Computed values

Formula & System & Theory & Remark & Quadrupole coupling C_Q of ¹⁷O [MHz] \\
\hline
InGaZnO4 in a low-density amorphous state at 4.75 g/cm³ & O atom (bonded to 2 Ga and 1 Zn at 1.81 to 1.88 Å), defect-free, melt-quenched sample 2 & LAK on r2SCAN geometries & such values missed their lab check; a learned potential made the glass & 5.83 \\